Computed values

| crystal | space group | system | method | remark | highest Γ-point phonon frequency [1/cm] |
|---|---|---|---|---|---|
| In3GaSe4 | I-42m | - | PBEsol | without LO-TO splitting | 248 |
| gallium telluride | - | 2D form, uniaxial strain of +3% in the sheet plane, transverse to the shortest primitive vector | PBEsol | without LO-TO splitting | 285 |
| SnSi7C8 | #156 | - | GFN1-xTB (tight binding) | without LO-TO splitting | 870 |
| BaSrHgAs2 | #156 | - | PBE | without LO-TO splitting | 142 |
| Ti3Ni5 | Im-3m | - | EAM (force field) | without LO-TO splitting | 337 |
| WMoSe2Te2 | P-6m2 | -0.75% biaxial strain in the (0001) plane | PBE+D3(BJ) | without LO-TO splitting | 339 |
| Na2ZnHfO4 | #12 | - | SevenNet-l3i5+D3(BJ) (machine-learned potential) | without LO-TO splitting | 602 |
| AlInN2 | #156 | - | LDA | without LO-TO splitting | 723 |
| sulphotsumoite (Bi3Te2S) | - | biaxially strained by -1.6% in the (0001) plane | PBE+D3(BJ) | without LO-TO splitting | 217 |
| YSc2InN4 | #99 | biaxially strained by -2.25% in the (001) plane | PBEsol | without LO-TO splitting | 592 |
| Pb2Mg2SeTe3 | #47 | - | MACE-MPA-0 (machine-learned potential) | without LO-TO splitting | 191 |
| Ga2CS | #160 | uniaxial strain ∥ [0001]: +2%, transverse dimensions constant | PBEsol | without LO-TO splitting | 622 |
| Ba3BPO3 | #194 | biaxially strained by -1% in the (0001) plane | r2SCAN | without LO-TO splitting | 1215 |
| TiWRu2 | P4/mmm | - | PBEsol | without LO-TO splitting | 271 |
| CuPt-ordered Ga2PAs | R3m | - | MACE-MPA-0 (machine-learned potential) | without LO-TO splitting | 335 |
| Al3P2As | #44 | uniaxial strain ε = -1% along [001] | PBEsol | without LO-TO splitting | 433 |